First-principles data

formula & space group & case & method & remark & result \\
\hline
Ag segregated at the Σ5 (310)[001] symmetric tilt grain boundary in bcc W & - & 0.79 nm² per solute atom & GGA-PBEsol & only its sign in r2SCAN was checked against measurements & Rice-Wang change in the work of separation per solute atom (negative if embrittling) (solute at its most stable site on either fracture surface) -2.23 eV \\
HF on Si-terminated TaSi2(10-12) with 15.7 F atoms per nm² preadsorbed & - & lateral cell area: 1.53 nm² & rev-vdW-DF2 & the surface itself rearranges; the layer rearranges into a lower form than its reference; the layer has a lower arrangement that the search missed; the search may have missed a lower arrangement of the layer; may include a further rebuilding of the surface & net Bader charge on the adsorbate -0.01 e; work function change on adsorption 0.09 eV; highest harmonic wavenumber of the adsorbate 3730 cm-1 \\
W substituting for Si at the coincidence interface of C54 TiSi2(001) with Si-terminated 3C-SiC(111) & - & one solute atom per 0.59 nm², matched at 3:7 surface cells, rotated by 10.7°, SiC strained by 1.6% and 1%, with a the shortest axis and c the longest & RPBE & the same calculation in r2SCAN missed its lab check; an idealized interface, with no sites tried inside the SiC & Rice-Wang change in the work of separation per solute atom (negative if embrittling) (solute on the TiSi2 fracture surface) 0.75 eV \\
O3 on beta-Si3N4 (10-10) having 4.5 NH2/nm² plus 4.5 NH/nm² & - & coverage 0.76 × 10¹⁴ cm⁻², molecular state & HSE06-D3//r²SCAN+rVV10 & not checked against measurements; the gap nearly closes, so it's sensitive to the cell and method; at best metastable, as a reacted form is lower in r2SCAN+rVV10 & adsorption energy (negative if bound) -0.23 eV \\
cobalt disilicide (CoSi2) & #225 & solute Zn atoms, chemical-potential range limited by precipitation of the pure elements or by vacancies forming spontaneously, without other compounds as competing phases & PBEsol on r²SCAN geometries & not checked against measurements & equilibrium activation energy of diffusion as an interstitial, from its most stable site (Co-rich) 3.64 eV; equilibrium activation energy of diffusion as an interstitial, from its most stable site (Si-rich) 3.70 eV \\
bare GaAs(110) & - & Cl atom (bonded to B; Cl-B 1.80 Å) of intact adsorbed BCl3, coverage 0.74 per nm² & HSE06 ΔSCF on r²SCAN+rVV10 geometries & its lab check passed, but had no case like this & core-level Cl 2p3/2 binding energy (from the vacuum level of the adsorbate-free surface, calibrated to one measured line) 204.09 eV \\
bare zinc-blende ZnS(110) & - & O atom (bonded to H and C, and to Zn of the surface; donating an H bond to S) of intact adsorbed MeOH, adsorbed at an areal density of 0.82/nm² & r²SCAN on r²SCAN+rVV10 geometries & - & Bader charge of O (ground state) -1.24 e; Bader charge of O (with the core hole, counting its charge) -0.77 e; adsorbate's gain of Bader electrons with the core hole (which overstates the charge transfer) 0.20 \\
4H-SiC & P63mc & Mg on Si's site next to Sc on Si's site, 4H polytype, charge -1, spin 1, on the hexagonal site of Si and the quasi-cubic site of Si, about C1 symmetry, nucleus: Si with 4 C at 1.85 to 1.89 Å, 3.44 Å from the atom with the most spin & DD-PBE0 on HSE06 geometries & the ground state is unsure; the isotropic part lacks core polarization & isotropic ²⁹Si hyperfine coupling a 13.1 MHz; axial ²⁹Si hyperfine coupling b (A∥ = a + 2b) -0.67 MHz \\
interstitial Zr in a-SiCN:H with 39 at.% H & - & mean over the most stable site of each cell & HSE06 on r²SCAN geometries & not checked against measurements; the glass is a bond-switching model & transition level above valence band (+3/+2) 0.12 eV; transition level above valence band (+2/+1) 1.27 eV; transition level above valence band (+1/0) 1.83 eV \\
amorphous In-Ga-Zn-O (In:Ga:Zn = 3:1:1) & - & metal with a share of the trapped electrons at an O vacancy (charge 0) & r²SCAN & such values missed their lab check, which had only other elements; a learned potential made the glass; some sites may ionize in a larger cell; some sites aren't minima in HSE06; some sites include a lasting rearrangement of the glass & size of the quadrupole coupling C_Q of ¹¹⁵In (mean over the 8 sites where it's bonded to 5 O) 153 MHz \\
initially bare ZrN(100), after adsorbing 1.2 O per nm² & - & 0.84 nm² cell & r²SCAN+rVV10 & a rebuilt layer, which a real surface needn't reach; from a provisional projection & mean ICOHP of the intact back bonds to N before the modification (surface Zr bonded to 1 O of the added atoms) -3.58 eV; mean ICOHP of the intact back bonds to N after the modification (surface Zr bonded to 1 O of the added atoms) -2.91 eV \\
ZB indium phosphide & - & interstitial C atom (C_i), defects of charge +2, ignoring scattering from mobile carriers & PBEsol (partly with r²SCAN force constants) + T-matrix and Boltzmann transport & the same calculation in r2SCAN missed its lab check on dopants that give free carriers; the defect's scattering is probably a little low; rough, as it's largely extrapolated to long waves; from a small supercell, whose images affect the defect strongly & lattice thermal conductivity at 300 K (1e21 defects/cm³) 4.34 W/(m K) \\
solid Ga(C8H14NO)(NMe2)2 (C8H14NO has SMILES CC([O-])=CC(C)=NC(C)C) & - & P21/c molecular crystal with 4 formula units in the primitive unit cell & rev-vdW-DF2 & this method missed its lab check on differences between like compounds; probably too high, as the crystal has no thermal expansion or disorder & sublimation entropy at 298 K and 1 bar 265 J/(mol K) \\
periclase (magnesium oxide) & - & B–Al defect pair (BMg–AlMg), charge-state-specific ground-state geometry & r²SCAN & the supercell may bias an open shell's anisotropy; not checked against measurements & slope of the formation energy with tensile biaxial strain in the (001) plane (charge +1, Fermi level at the valence band top, minimum over orientations) 24 meV/%; slope of the formation energy with tensile biaxial strain in the (001) plane (charge +1, Fermi level at the valence band top, maximum over orientations) 42 meV/%; slope of the formation energy with tensile strain under uniaxial stress along [110] (charge +1, Fermi level at the valence band top, minimum over orientations) -32 meV/%; slope of the formation energy with tensile strain under uniaxial stress along [110] (charge +1, Fermi level at the valence band top, maximum over orientations) 72 meV/% \\
amorphous In-Ga-Zn-O (In:Ga:Zn = 1:1:4) & - & Zn atom (bonded to 4 O; 3.23 Å from the defect) at an O vacancy holding one H (charge -1; as H on metal; the missing O was bonded to 1 In and 2 Zn; nearest metals Zn at 1.6 Å, Zn at 1.8 Å, In at 1.8 Å, In at 2.8 Å and Zn at 2.8 Å) & r²SCAN & not checked against measurements; a learned potential made the glass; metals trap two of the electrons, and in HSE06 such forms are almost never as stable as charge +1; without the cell's charged background, about 0.2 eV higher per unit of positive charge; with the core hole its sign may differ & initial-state Zn 1s binding-energy shift (relative to its element's mean in the defect-free film) 0.03 eV; initial-state Zn 1s binding-energy shift (relative to the same atom without the defect) -0.10 eV \\
an N vacancy with added 2 F near the interface of Al2SiO5 on GaN(0001) & - & 1.5 Å into the GaN from interface 1, the Ga face, (0001), of GaN against Al2SiO5 & HSE & one site in one model; shallow levels aren't counted & stable charge across the gap of GaN 1 e \\
cuprite (cuprous oxide) & - & interstitial Ca atom (Ca_i), lowest-energy structure on the migration pathway & HSE & a rival form or path lies close; not checked against measurements & lowest principal value of the elastic dipole (positive if it expands the crystal) (charge +2, Fermi level at the valence band top) 8.4 eV; middle principal value of the elastic dipole (positive if it expands the crystal) (charge +2, Fermi level at the valence band top) 8.5 eV; highest principal value of the elastic dipole (positive if it expands the crystal) (charge +2, Fermi level at the valence band top) 10.2 eV \\
bare, distorted (100) surface of cubic TaN & - & F atom (bonded to Ta of the surface) of reacted CF (split into C (on N and Ta) and F (on Ta)), adsorbed at an areal density of 0.65/nm² & RPBE ΔSCF on r²SCAN+rVV10 geometries & its lab check passed, but had no case like this; the thin slab distorts; the surface is metastable, as it has a lower form; the slab is probably too thin, so it may be 0.4 eV off; other products may be lower & core-level F 1s binding energy (from the Fermi level, calibrated to one measured line) 684.26 eV \\
H interstitial defect near the HfO2–GaN(0001) interface & - & 1.1 Å into the amorphous HfO2 from interface 1, the Ga face, (0001), of GaN against HfO2, bonded to 1 O at charge +1, bonded to 1 Ga + 1 Hf at charge -1 & HSE & one site in one model; a metastable level; the H stays a proton, with its electrons on the stack's own atoms; its depth differs with its charge; this method missed its lab check & transition level above valence band of GaN (0/-1) 1.66 eV; transition level below conduction band of GaN (0/-1) 1.55 eV; transition level above valence band of amorphous HfO2 (0/-1) 2.65 eV; transition level below conduction band of amorphous HfO2 (0/-1) 2.90 eV \\
bilayer of BiTeI (Te-Bi-I from the bottom) in AbC CaB stacking & - & site letters run upward through the stack, cations lowercase and anions uppercase & HSE06-D3(BJ) on r²SCAN+rVV10 geometries & not checked against measurements; sensitive to the layer spacing, which this method didn't relax & energy relative to AbC AbC stacking 155.63 meV per unit cell \\
surface step MoF6* + SiCl3* → MoF5* + SiCl3F* at Si-terminated MoSi2(10-11) in its hexagonal phase & - & - & harmonic transition-state theory on rev-vdW-DF2 & this method missed its lab check on barriers; the surface itself rearranges; only an estimate, as no saddle converged; further bonds break past the saddle & log10 of the forward rate constant in s⁻¹ (200 °C, per site at unit coverages) 1.5; log10 of the forward rate constant in s⁻¹ (300 °C, per site at unit coverages) 3.3; log10 of the forward rate constant in s⁻¹ (400 °C, per site at unit coverages) 4.6; log10 of the backward rate constant in s⁻¹ (300 °C, per site at unit coverages) -1.3 \\
V_O + 2 H near the a-Al2O3/a-SiO2 interface & - & distance from interface 1 into the amorphous Al2O3: 5.2 Å & TASK & one site in one model; shallow levels aren't counted; the passivant doesn't stay bonded at the defect; includes a wider rearrangement of the stack & stable charge with the Fermi level at the VBM of amorphous Al2O3 4 e; stable charge with the Fermi level at the CBM of amorphous Al2O3 0.00 e \\
bixbyite indium oxide & - & F–C defect pair (FO–CO), charge 0, spin 1/2, about C1 symmetry, nucleus: In with 4 O at 2.11 to 2.23 Å and 1 C at 2.17 Å, 2.17 Å from the atom with the most spin & r²SCAN on HSE06 geometries & this charge is never the stable one; the isotropic part lacks core polarization & isotropic ¹¹⁵In hyperfine coupling a 46.0 MHz; axial ¹¹⁵In hyperfine coupling b (A∥ = a + 2b) 17.4 MHz \\
amorphous indium zinc oxide with an atomic In:Zn ratio of 1:2 & - & O atom (bonded to 1 In and 3 Zn; 3.96 Å from the defect) at interstitial H (charge +1; as a hydroxyl; nearest metals Zn at 2.4 Å, Zn at 2.4 Å, Zn at 2.5 Å, Zn at 2.6 Å and In at 2.6 Å) & r²SCAN & not checked against measurements; a learned potential made the glass; without the cell's charged background, about 0.2 eV higher per unit of positive charge; with the core hole its sign may differ & initial-state O 1s binding-energy shift (relative to its element's mean in the defect-free film) 0.67 eV; initial-state O 1s binding-energy shift (relative to the same atom without the defect) 0.50 eV \\
SiH3SiH2SiH2 adsorbed on Si-terminated tetragonal WSi2(112) precovered with 9.6 Si per nm² & - & 1.24 nm² cell & rev-vdW-DF2 & the surface itself rearranges & net Bader charge on the adsorbate 0.02 e; work function change on adsorption -0.14 eV; highest harmonic wavenumber of the adsorbate 2136 cm-1 \\
F on O's site in amorphous In-Ga-Zn oxide (In:Ga:Zn = 10:1:1) & - & at an O site originally bonded to In at 2.07 Å, In at 2.10 Å, In at 2.16 Å & DD-PBE0 & a learned potential made the glass; not checked against measurements; one site in one model & Fermi level, counted upwards from the conduction band minimum, at which the ion takes two electrons and parts into a neutral O vacancy and a distant ion (charge +1) 0.68 eV \\
the aqueous cleavage of the Si-Si bond of Si(OH)3-SiH2BH3⁻ (a cluster model of boron-doped silicon) by OH⁻ & - & 3 further explicit waters, etchant at 1 mol/L, an alternative to the lowest path found, associative path & ωB97M-V/SMD//B3LYP-D4 & this method missed its lab check; continuum solvation is poor at so high a charge & Gibbs energy barrier at 25 °C (largest rise from the reactants or any minimum reached first) 85.1 kJ/mol \\
amorphous gallium zinc oxide with an atomic Ga:Zn ratio of 1:5 & - & Zn atom (bonded to 4 O; 3.75 Å from the defect) at an O vacancy holding two H (charge +2; as one H on metal and a hydroxyl; the missing O was bonded to 2 Ga and 1 Zn; nearest metals Ga at 1.7 Å, Zn at 2.0 Å, Ga at 2.9 Å, Zn at 3.0 Å and Ga at 3.3 Å) & r²SCAN & not checked against measurements; a learned potential made the glass; without the cell's charged background, about 0.2 eV higher per unit of positive charge; with the core hole its sign may differ & initial-state Zn 1s binding-energy shift (relative to its element's mean in the defect-free film) 0.52 eV; initial-state Zn 1s binding-energy shift (relative to the same atom without the defect) 0.28 eV \\
F⁻-induced rupture of the Si–Si bond in the model silicon cluster SiH2(OH)-SiH3 in water with NH4⁺ present & - & with 3 extra water molecules treated explicitly, 1 mol L⁻¹ preassembled etchant, via an associative pathway & r²SCAN-D4/SMD//B3LYP-D4 & this method missed its lab check & Gibbs energy barrier at 25 °C (largest rise from the reactants or any minimum reached first) 57.0 kJ/mol; log10 of the Eyring rate per bond in s⁻¹ (25 °C, 1 mol/L of preassociated etchant) 2.8 \\
monoclinic gallium oxide & - & Pd dopant on a Ga site (PdGa), Ga(oct) site, q = +1, N_def = 1×10²⁶ m⁻³, no scattering by free electrons or holes, cell edges a > c > b & HSE06 (partly with r²SCAN force constants) + T-matrix and Boltzmann transport & the same calculation in r2SCAN missed its lab check on dopants that give free carriers; the defect's scattering is probably a little low & lattice thermal conductivity at 300 K (along a) 11.8 W/(m K); lattice thermal conductivity at 300 K (along b) 18.8 W/(m K); lattice thermal conductivity at 300 K (perpendicular to a and b) 15.8 W/(m K) \\
amorphous indium zinc oxide with an atomic In:Zn ratio of 5:1 & - & O atom (neighbours In at 2.11 Å (which has 5 O), In at 2.25 Å (6 O), In at 2.30 Å (5 O), In at 2.34 Å (6 O); 2.25 Å from the defect) at an O vacancy (charge +2; the missing O was bonded to 4 In; nearest metals In at 2.3 Å, In at 2.7 Å, In at 2.7 Å, In at 2.8 Å and In at 3.4 Å) & r²SCAN & such values missed their lab check; a learned potential made the glass; the sign means little, as η is near 1 & quadrupole coupling C_Q of ¹⁷O 2.54 MHz; field-gradient asymmetry η 0.90 \\
InGaZnO4 (amorphous, quench rate = 3 K/ps) & - & O atom (bonded to 1 In, 1 Ga and 1 Zn; to 1 In, 2 Ga and 1 Zn without the defect; 1.82 Å from the defect) at interstitial H (charge +1; as a hydroxyl; nearest metals Ga at 2.3 Å, Ga at 2.6 Å, In at 2.8 Å, Zn at 2.9 Å and In at 3.0 Å) & r²SCAN & such values missed their lab check; a learned potential made the glass; includes a lasting rearrangement of the glass & quadrupole coupling C_Q of ¹⁷O -3.09 MHz; field-gradient asymmetry η 0.61 \\